{"formula": "HfS2 (P-3m1) with Nb on 11.1% of the Hf sites (1.7×10²¹ cm⁻³)", "case": "bulk layered crystal, periodic array of neutral dopants, at the undoped r2SCAN+rVV10 lattice, no spin-orbit coupling", "xc": "HSE06 on r2SCAN+rVV10 geometries", "remark": "not checked against measurements; its carriers are neither clearly free nor bound", "computed mean energy of the third-lowest majority-spin impurity band in the gap (above the valence band edge) [eV]": 1.80, "computed bottom of the third-lowest majority-spin impurity band in the gap (above the valence band edge) [eV]": 1.57, "computed top of the third-lowest majority-spin impurity band in the gap (above the valence band edge) [eV]": 1.88, "filling of the third-lowest majority-spin impurity band in the gap [%]": 0.0, "share on Nb of the third-lowest majority-spin impurity band in the gap [%]": 53, "share on Nb's neighbors of the third-lowest majority-spin impurity band in the gap [%]": 12}